Simulation summary

## W–O bond cleavage in WO2(OH)-OWO2OH (a cluster model of WO3) by HF2⁻ in aqueous solution, 1 supplementary explicit water, [etchant] 1 mol/L, the new group coordinating to the metal as the first step
PBE0-D3(BJ)/SMD//B3LYP-D4 results
remark: this method missed its lab check; the change with temperature is unreliable; the metal has fewer neighbors than in many solids, so may react far more easily than its film; the metal may hold too few waters; with so few waters the barrier may be far off; ωB97M-V's barriers on metals are below measured ones; forms with a further bridge, which can be much lower, were left out
log₁₀(k_TST/s⁻¹) per bond (80 °C, [etchant] = 1 M): 7.2

## the aqueous cleavage of the Si-O bond of Si(OH)3-OGa(OH)2(H2O) (a cluster model of a silicate of Ga) by HF2⁻, 3 further explicit waters, etchant at 1 mol/L, associative path
ωB97M-V/C-PCM//B3LYP-D4 results
remark: this method missed its lab check; the change with temperature is unreliable; the metal has fewer neighbors than in many solids, so may react far more easily than its film; the metal may hold too few waters; forms with a further bridge, which can be much lower, were left out
log₁₀(k_TST/s⁻¹) per bond (80 °C, [etchant] = 1 M): 6.7